Computed values

Ga diffusion along the Σ7 (321)[-111] symmetric tilt grain boundary in fcc Au by DFT-r2SCAN (remark: this method missed its lab check) -> segregation energy from its most stable site in bulk Au (negative if bound) -0.55 eV